First-principles data

Calculations on one Ar atom in a-SiC:H (42 at.% H, Si40C44H60) (at one cell's bottleneck, in a ring of 12 Si and 12 C atoms, centred 1.4 Å from the nearest atom of the undisturbed glass, closest contact Ar to H 2.23 Å) with r2SCAN+rVV10 (remark: the glass is a bond-switching model) yield a jump length across the barrier of 4.4 Å, a largest shift in position of a glass atom from before to after the hop of 0.6 Å, a single-jump E_a from the less stable side (coarser settings) of 1.29 eV and a barrier height of that single hop above the lower of its two minima, at coarser numerical settings of 2.04 eV.
Calculations on gaseous EtOH (name: ethanol) with r2SCAN-D4//ωB97X-D3(BJ) yield an ionization energy (adiabatic) of 9.93 eV.
With r2SCAN+rVV10, we obtain for an antiparallel bilayer of ZrSe2 sliding from AbC AcB to AbC BaC stacking (at +2% biaxial strain, sites lettered from the bottom, anions in capitals) (remark: not checked against measurements) a γ_DW (shear, Frenkel-Kontorova) of 0.628 eV/nm, an E_DW (tensile wall, FK model) of 0.964 eV/nm and a domain wall width w_tensile (FK model) of 6.89 nm.
Calculations on a hydroxyl's O at interstitial H (charge -1; with two electrons trapped on metals) in non-crystalline In–Ga–Zn oxide with [In]:[Ga]:[Zn] = 3:1:1 with HSE06 ΔSCF on r2SCAN geometries (remark: a learned potential made the glass; without the cell's charged background, about 0.2 eV higher per unit of positive charge; most sites may ionize in a larger cell; most sites include a lasting rearrangement of the glass; most sites are probably less stable than at charge +1) yield a site-averaged O 1s CLS (15 sites, site BE minus mean O BE in the defect-free film) of 1.17 eV, an O 1s BE shift vs. the defect-free film's O mean (lowest of 15 sites) of 0.48 eV, an O 1s chemical shift with respect to the average O 1s binding energy in the defect-free film, highest of 15 sites of 1.76 eV, a site-averaged O 1s CLS in 2-fold indium coordination (5 sites, site BE minus mean O BE in the defect-free film) of 1.03 eV and a ΔBE(O 1s) vs. the defect-free film's O mean, avg. of the 3 sites bonded to 2 In + 1 Zn of 0.90 eV.
With r2SCAN+rVV10 with HSE06 band edges, we obtain for hydrogen in an interstitial position (H_i) in greenockite (cadmium sulphide) (in the growth that favours it most, with chemical potentials relative to the elements of -0.71 eV for H) (remark: not checked against measurements) a formation energy in the +1 charge state with the Fermi level at the valence band maximum of 0.14 eV, a formation energy in the -1 charge state with the Fermi level at the valence band maximum of 4.14 eV and a formation energy ΔE_f with the Fermi level at the center of the bandgap of 1.25 eV.
Calculations on a chromium-on-gallium substitution (Cr_Ga) in beta-gallium(III) oxide (on the Ga site with 4 O neighbours at a mean 1.84 Å, net spin 1 μB at charge +2 and 2 μB at charge +1, in a metastable form at charge +1) with DFT-HSE06 yield a mass-weighted lattice relaxation ΔQ between the +2 and +1 charge states of 1.87 amu^½ Å and a ΔR_max between charge states +2 and +1 of 0.11 Å.
With B2GP-PLYP-D3(BJ)//ωB97X-D3(BJ), we obtain for dissociative ionization of gaseous HONO into NO2 + H⁺ + 2 e⁻ by electron impact (parent molecule: nitrous acid) (remark: this method's mean absolute error is over its lab check's limit) a thermochemical threshold at 0 K of 16.65 eV.
With PBEsol with spin–orbit coupling + Landauer transport, we obtain for the (30-34) twin boundary in WC-type WC (remark: the same calculation in r2SCAN missed its lab check on pure metals' clean boundaries; a lower structure may exist) a RA of 6.57 fΩ m², a mean electron reflectivity of 64.1 % and a specific Landauer conductance (per unit area) of 0.09749 ×10¹⁵ S/m².
With r2SCAN on r2SCAN+rVV10 geometries, we obtain for a t-HfO2 (101) slab in vacuum (P42/nmc, 2 cation layers) (indexed on a 3.6 × 3.6 × 5.2 Å cell, with 4 × (O replaced by 2 F) on each face per 45 Å² cell) (remark: not checked against measurements) an E(parent bulk) − E(monoclinic P21/c bulk) of 147.5 meV per cation.
Calculations on C54-titanium disilicide (r2SCAN structure, axes a < b < c) with r2SCAN + Boltzmann transport with a constant relaxation time (remark: this method missed its lab check on Hall coefficients for a constant mean free path; the mean Hall coefficient's sign depends on the scattering that is assumed) yield a normal Hall coefficient at 295 K (low field along a, negative for n-type conduction) of -0.031 ×10⁻¹⁰ m³/C, an ordinary Hall effect (OHE) coefficient in a weak b-axis magnetic field at 295 K (negative for electrons) of -1.29 ×10⁻¹⁰ m³/C, an ordinary weak-field Hall coefficient at 295 K with the field along the c axis (negative for electron-like carriers) of -0.672 ×10⁻¹⁰ m³/C and an orientation-averaged normal Hall coefficient at 295 K (low field, negative for n-type conduction) of -0.666 ×10⁻¹⁰ m³/C.
Calculations on the aqueous conversion of [TiO(H2PO4)2(H2O)3] (distorted octahedral, singlet, ligand bound by 2 phosphoryl O, protonated at phosphoryl O ×4) to [Ti(HPO4)(H2PO4)(OH)(H2O)2] (octahedral, singlet, ligand bound by 3 phosphoryl O, protonated at phosphoryl O ×3) (balanced by liquid water; ligand, in any protonation state: phosphate) with LC-ωPBE-D3(BJ)/SMD//B3LYP-D4 with no outer waters (remark: not checked against measurements) yield a change in standard Gibbs free energy at 25 °C of 21.0 kJ mol⁻¹.
Calculations on the reaction Al(dmap)(CH3)2* → Al(CH3)2* + dmap* on Al/Ni-terminated NiAl(110) (dmap: 1-dimethylamino-2-propoxide) with RPBE//rev-vdW-DF2 (remark: DFT didn't follow the whole path) yield a transition-state energy relative to the gas-phase reactant of 1.31 eV.
Calculations on the gas-phase formation of WCl5I and SiH2ClI from WCl6 and SiH2I2 via ligand exchange with transition-state theory with Eckart tunneling on PBE0-D3(BJ)//ωB97X-D3(BJ) (remark: not checked against measurements) yield a log10 k at 100 °C (high-pressure limit, k in cm³ molecule⁻¹ s⁻¹) of -34.2, a log10 k at 200 °C (high-pressure limit, k in cm³ molecule⁻¹ s⁻¹) of -30.2, a log10 k at 300 °C (high-pressure limit, k in cm³ molecule⁻¹ s⁻¹) of -27.5 and a log10 k at 400 °C (high-pressure limit, k in cm³ molecule⁻¹ s⁻¹) of -25.6.
Calculations on HfCl4 adsorbed on a full inhibitor layer of 3-hexyne (bound by hexyne → C6H9* + ½ H2; 3.3 per nm²), less one molecule per cell, on bare Mo(110) (1.54 nm² cell) with r2SCAN+rVV10 (remark: it binds more strongly between the inhibitors) yield a d(Hf_mol···H_inh), shortest of 2.85 Å, a vertical distance of the precursor's Hf above the undisturbed layer's highest heavy atom of 1.7 Å and a net Bader charge on the adsorbed molecule of -0.05 e.
With DFT-r2SCAN, we obtain for an O atom (bonded to 1 In and 2 Zn; to 2 In and 2 Zn without the defect; 2.21 Å from the defect) at interstitial H (charge -1; as a hydroxyl; nearest metals In at 2.5 Å, Zn at 2.6 Å, In at 2.8 Å, Zn at 2.8 Å and Zn at 2.8 Å) in amorphous InGaZnO4 of low density (4.75 g/cm³) (remark: such values missed their lab check; a learned potential made the glass; metals trap two of the electrons, and in HSE06 such forms are almost never as stable as charge +1; includes a lasting rearrangement of the glass) a ¹⁷O quadrupolar coupling constant C_Q of -3.56 MHz and a quadrupolar asymmetry parameter η_Q of 0.69.
Calculations on a hydrogen-on-oxygen substitution (H_O) in B-niobium(V) oxide (on the 8f site with 2 Nb neighbours at a mean 1.94 Å) with r2SCAN with HSE06 band edges + a polaron self-interaction correction (remark: this method missed its lab check on levels) yield a ZPL position for hole capture by a center of charge 0 of 3.57 eV, a relaxation energy for hole capture in charge state 0 of 0.67 eV, an average phonon energy ⟨ħω⟩ for hole trapping at a defect of charge 0 of 84 meV, a lower bound on the Huang–Rhys factor S for hole capture in charge state 0 of 8.0, a classical barrier for nonradiative hole capture in charge state 0 of 3.13 eV and a free-to-bound emission linewidth at 300 K (hole capture in charge state 0) of 0.58 eV.
Calculations on ScCp3 adsorbed on Sc/Si-terminated ScSi(010) (axes c < a < b) with detailed balance with unit sticking on r2SCAN+rVV10//rev-vdW-DF2 (remark: the same calculation in rev-vdW-DF2 missed its lab check on binding energies) yield a log10 k_des (s⁻¹) at 200 °C of 0.6, a log10 k_des (s⁻¹) at 300 °C of 3.5 and a log10 k_des (s⁻¹) at 400 °C of 5.5.
With B2GP-PLYP-D3(BJ)//ωB97X-D3(BJ), we obtain for electron-impact ion-pair formation from gas-phase WH2F4 giving WHF4⁺ and H⁻ (remark: not checked against measurements) a thermochemical threshold at 0 K of 10.42 eV.
With harmonic transition-state theory on rev-vdW-DF2, we obtain for Ir(211): cyclo[CCCH2CH2CH(O)CHCH2CH2]* → cyclo[CCCH2CH2CCH(O)CH2CH2]* + H* (remark: this method missed its lab check on barriers) a log10 of the rate constant of the forward reaction in s⁻¹ at 200 °C of 5.7, a log10 of the rate constant of the forward reaction in s⁻¹ at 300 °C of 7.0, a log10 of the rate constant of the forward reaction in s⁻¹ at 400 °C of 7.9 and a log10 of the reverse rate constant in s⁻¹ at 300 °C, per site at unit coverages of 4.9.
Calculations on the polar Pca2₁ phase of Hf0.5Zr0.5O2 with 6.25 cat.% Ti ((111) film at -1% biaxial strain, one quasi-random Hf15Zr15Ti2O64 cell, single domain, axis 1 the long one and 3 along the polarization as counted from fluorite) with DFT (LDA) (remark: not checked against measurements) yield an effective piezoelectric coefficient d33,f of a clamped film along the film normal of -1.71 pm/V.
With DFT-PBEsol, we obtain for the Σ19 (532)[-111] symmetric tilt grain boundary in CsCl-type IrAl (remark: not checked against measurements; may depend on the cell's size) a separation work of 3.65 J m-2.
With r2SCAN + harmonic transition-state theory, we obtain for Si_2O≡Si dangling bond near the Si(001)/Al2O3 interface (0.6 Å into the Si from interface 2, the lower (001) face of Si against Al2O3, total charge 0, reaction: Si• + H2O → Si-OH + H) (remark: one path at one site in one model; a route with other bond changes is lower; the released atom ends up bonded, not free; only H's modes are counted; no tunnelling; not checked against measurements) a k_H/k_D for the forward reaction at 125 °C of 5.9 and a k_H/k_D for the forward reaction at 400 °C of 2.8.
Calculations on gaseous TiCp(NH2) (name: amido(cyclopentadienyl)titanium) with ωB97M-V without VV10//ωB97X-D3(BJ) yield a dipole moment of 0.31 D.
Calculations on potassium in an interstitial position (K_i) in cubic indium(III) oxide with DD-RSH-CAM + a hydrogenic model with r2SCAN's band mass (remark: a lower state may be missing; the host's gap may be too wide; this method missed its lab check) yield a donor level (0/+) above E_v of 3.65 eV and a donor level (0/+) below E_c of 0.03 eV.